{"formula": "adsorbate-free Ta (110) facet", "case": "surface Ta atom (bonded to 2 H and 10 Ta, and to C of the adsorbate; 0.1 Å above the adsorbate-free surface's top heavy atom) beside reacted GaEt3 (split into C2H5Ga (on Ta), C2H5 (on Ta), C2H4 (on Ta) and H (on Ta)), at a coverage of 0.81/nm²", "xc": "r2SCAN+rVV10", "remark": "other products may be lower", "minimum Ta–H bond length [Å]": 2.02, "longest Ta–H bond [Å]": 2.22, "min. Ta-Ta bond distance [Å]": 2.84, "longest Ta-Ta bond distance [Å]": 3.30, "tantalum–carbon bond distance to the adsorbate [Å]": 2.22}